Computed values

When C16H28N6O18P4Zn2 in P-1 is calculated with r²SCAN with spin–orbit coupling, the spin splitting ΔEVB is 0.00 meV, the linear spin-splitting coefficient for holes is 0.00 eV Å, the SOC-induced conduction-band spin splitting is 0.00 meV and the k-linear conduction-band spin-splitting coefficient is 0.00 eV Å.
We ran r²SCAN with spin–orbit coupling on LaBi₂O₄Cl in P4/mmm and found that its spin splitting ΔEVB is 0.00 meV, its linear spin-splitting coefficient for holes is 0.00 eV Å, its SOC-induced conduction-band spin splitting is 0.00 meV and its k-linear conduction-band spin-splitting coefficient is 0.00 eV Å.
We ran r²SCAN with spin–orbit coupling on Ca₂(HF)₂(AsF₆)(HF₂)₂F in P4₃22 and found that its spin splitting ΔEVB is 0.00 meV and its SOC-induced conduction-band spin splitting is 0.00 meV.
We ran r²SCAN with spin–orbit coupling on BaMgS₂ in P2₁/c and found that its spin splitting ΔEVB is 0.00 meV, its linear spin-splitting coefficient for holes is 0.00 eV Å, its SOC-induced conduction-band spin splitting is 0.00 meV and its k-linear conduction-band spin-splitting coefficient is 0.00 eV Å.
We ran r²SCAN with spin–orbit coupling on NaLiInBr₃ in P2₁/m and found that its spin splitting ΔEVB is 0.00 meV, its linear spin-splitting coefficient for holes is 0.00 eV Å, its SOC-induced conduction-band spin splitting is 0.00 meV and its k-linear conduction-band spin-splitting coefficient is 0.00 eV Å.
When Tl₂SnClF₅ in I4mm is calculated with r²SCAN with spin–orbit coupling, the spin splitting ΔEVB is 0.00 meV, the SOC-induced conduction-band spin splitting is 10 meV and the k-linear conduction-band spin-splitting coefficient is 0.17 eV Å.
When C₁₂H₁₆N₂O₃ in P-1 is calculated with r²SCAN with spin–orbit coupling, the spin splitting ΔEVB is 0.00 meV, the linear spin-splitting coefficient for holes is 0.00 eV Å, the SOC-induced conduction-band spin splitting is 0.00 meV and the k-linear conduction-band spin-splitting coefficient is 0.00 eV Å.
We ran r²SCAN with spin–orbit coupling on Li₂SbBS₄ in Pmn2₁ and found that its spin splitting ΔEVB is 0.00 meV and its SOC-induced conduction-band spin splitting is 0.00 meV.
When BaMg₂Se₃ in Immm is calculated with r²SCAN with spin–orbit coupling, the spin splitting ΔEVB is 0.00 meV, the linear spin-splitting coefficient for holes is 0.00 eV Å, the SOC-induced conduction-band spin splitting is 0.00 meV and the k-linear conduction-band spin-splitting coefficient is 0.00 eV Å.
We ran r²SCAN with spin–orbit coupling on CaCl₂·2H₂O in Pbcn and found that its spin splitting ΔEVB is 0.00 meV, its linear spin-splitting coefficient for holes is 0.00 eV Å, its SOC-induced conduction-band spin splitting is 0.00 meV and its k-linear conduction-band spin-splitting coefficient is 0.00 eV Å.
We ran r²SCAN with spin–orbit coupling on K₂GeSi₃O₉ in P6₃/m and found that its spin splitting ΔEVB is 0.00 meV, its linear spin-splitting coefficient for holes is 0.00 eV Å, its SOC-induced conduction-band spin splitting is 0.00 meV and its k-linear conduction-band spin-splitting coefficient is 0.00 eV Å.
When C₂₀H₁₅OPS₂ in P-1 is calculated with r²SCAN with spin–orbit coupling, the spin splitting ΔEVB is 0.00 meV, the linear spin-splitting coefficient for holes is 0.00 eV Å, the SOC-induced conduction-band spin splitting is 0.00 meV and the k-linear conduction-band spin-splitting coefficient is 0.00 eV Å.
We ran r²SCAN with spin–orbit coupling on Ag₂MgGeS₄ in I-4 and found that its spin splitting ΔEVB is 6 meV, its linear spin-splitting coefficient for holes is 0.08 eV Å and its SOC-induced conduction-band spin splitting is 0.00 meV.
When Tl₄AtBr₃ in Cmmm is calculated with r²SCAN with spin–orbit coupling, the spin splitting ΔEVB is 0.00 meV, the linear spin-splitting coefficient for holes is 0.00 eV Å, the SOC-induced conduction-band spin splitting is 0.00 meV and the k-linear conduction-band spin-splitting coefficient is 0.00 eV Å.
We ran r²SCAN with spin–orbit coupling on BaLaCuO₃ in Cmcm and found that its spin splitting ΔEVB is 0.00 meV, its linear spin-splitting coefficient for holes is 0.00 eV Å, its SOC-induced conduction-band spin splitting is 0.00 meV and its k-linear conduction-band spin-splitting coefficient is 0.00 eV Å.
When Fr2NaScBr6 in Fm-3m is calculated with r²SCAN with spin–orbit coupling, the spin splitting ΔEVB is 0.00 meV, the linear spin-splitting coefficient for holes is 0.00 eV Å, the SOC-induced conduction-band spin splitting is 0.00 meV and the k-linear conduction-band spin-splitting coefficient is 0.00 eV Å.
When Ba₂CaCrO₆ in Fm-3m is calculated with r²SCAN with spin–orbit coupling, the spin splitting ΔEVB is 0.00 meV, the linear spin-splitting coefficient for holes is 0.00 eV Å, the SOC-induced conduction-band spin splitting is 0.00 meV and the k-linear conduction-band spin-splitting coefficient is 0.00 eV Å.
When Rb₂K₂CdAs₂ in R-3m is calculated with r²SCAN with spin–orbit coupling, the spin splitting ΔEVB is 0.00 meV, the linear spin-splitting coefficient for holes is 0.00 eV Å, the SOC-induced conduction-band spin splitting is 0.00 meV and the k-linear conduction-band spin-splitting coefficient is 0.00 eV Å.
We ran r²SCAN with spin–orbit coupling on BiZrTaO₆ in P-31c and found that its spin splitting ΔEVB is 0.00 meV, its linear spin-splitting coefficient for holes is 0.00 eV Å, its SOC-induced conduction-band spin splitting is 0.00 meV and its k-linear conduction-band spin-splitting coefficient is 0.00 eV Å.
We ran r²SCAN with spin–orbit coupling on Rb₃Na₂AuSb₂ in R-3m and found that its spin splitting ΔEVB is 0.00 meV, its linear spin-splitting coefficient for holes is 0.00 eV Å, its SOC-induced conduction-band spin splitting is 0.00 meV and its k-linear conduction-band spin-splitting coefficient is 0.00 eV Å.
We ran r²SCAN with spin–orbit coupling on Ba₃Sr₃Sb₂P₄ in P-62m and found that its spin splitting ΔEVB is 0.00 meV and its SOC-induced conduction-band spin splitting is 0.00 meV.
We ran r²SCAN with spin–orbit coupling on Sr₂GeO₄ in Pna2₁ and found that its spin splitting ΔEVB is 0.00 meV and its SOC-induced conduction-band spin splitting is 0.00 meV.
We ran r²SCAN with spin–orbit coupling on Cs2AgSbCl6 double perovskite in Fm-3m and found that its spin splitting ΔEVB is 0.00 meV, its linear spin-splitting coefficient for holes is 0.00 eV Å, its SOC-induced conduction-band spin splitting is 0.00 meV and its k-linear conduction-band spin-splitting coefficient is 0.00 eV Å.
When LiGaCl₄ in P2₁/c is calculated with r²SCAN with spin–orbit coupling, the spin splitting ΔEVB is 0.00 meV, the linear spin-splitting coefficient for holes is 0.00 eV Å, the SOC-induced conduction-band spin splitting is 0.00 meV and the k-linear conduction-band spin-splitting coefficient is 0.00 eV Å.
We ran r²SCAN with spin–orbit coupling on K₃Sr₂PaO₆ in C2/m and found that its spin splitting ΔEVB is 0.00 meV, its linear spin-splitting coefficient for holes is 0.00 eV Å, its SOC-induced conduction-band spin splitting is 0.00 meV and its k-linear conduction-band spin-splitting coefficient is 0.00 eV Å.
When Li2Ta2O3F6 in P3121 is calculated with r²SCAN with spin–orbit coupling, the spin splitting ΔEVB is 0.00 meV and the SOC-induced conduction-band spin splitting is 13 meV.
When La5AgTi2O7S5 in Pnma is calculated with r²SCAN with spin–orbit coupling, the spin splitting ΔEVB is 0.00 meV, the linear spin-splitting coefficient for holes is 0.00 eV Å, the SOC-induced conduction-band spin splitting is 0.00 meV and the k-linear conduction-band spin-splitting coefficient is 0.00 eV Å.
We ran r²SCAN with spin–orbit coupling on LiAgPa₂S₆ in R3 and found that its spin splitting ΔEVB is 22 meV, its SOC-induced conduction-band spin splitting is 18 meV and its k-linear conduction-band spin-splitting coefficient is 0.18 eV Å.
When K₂AgMgBr₅ in Cmc2₁ is calculated with r²SCAN with spin–orbit coupling, the spin splitting ΔEVB is 4 meV, the linear spin-splitting coefficient for holes is 0.09 eV Å and the SOC-induced conduction-band spin splitting is 0.00 meV.
We ran r²SCAN with spin–orbit coupling on C20H20N2O8Zn in P-1 and found that its spin splitting ΔEVB is 0.00 meV, its linear spin-splitting coefficient for holes is 0.00 eV Å, its SOC-induced conduction-band spin splitting is 0.00 meV and its k-linear conduction-band spin-splitting coefficient is 0.00 eV Å.
When C₁₅H₁₈INO in P-1 is calculated with r²SCAN with spin–orbit coupling, the spin splitting ΔEVB is 0.00 meV, the linear spin-splitting coefficient for holes is 0.00 eV Å, the SOC-induced conduction-band spin splitting is 0.00 meV and the k-linear conduction-band spin-splitting coefficient is 0.00 eV Å.
We ran r²SCAN with spin–orbit coupling on Sr₂SnO(PO₄)₂ in C2/c and found that its spin splitting ΔEVB is 0.00 meV, its linear spin-splitting coefficient for holes is 0.00 eV Å, its SOC-induced conduction-band spin splitting is 0.00 meV and its k-linear conduction-band spin-splitting coefficient is 0.00 eV Å.